First-principles data

orthorhombic SrNiAl₂ (Cmcm, No. 63) was studied in r2SCAN meta-GGA, where its E_f equals -0.45 eV/atom.